| compound | symmetry | system | theory | remark | result |
|---|---|---|---|---|---|
| Mn5Si3-type Y5Si3 | - | sodium incorporated on the silicon sublattice (Na_Si), x_Na = 8.33% | DFT-PBEsol | - | electronic density of states near the Fermi level (within about 0.4 eV) 0.768 states/eV per atom |
| TeO3 | C2/m | sheet, 2 layers | rVV10 | doubtful | directional harmonic mean hole mass ⟨1/mh*⟩⁻¹ 8.374 m_0 |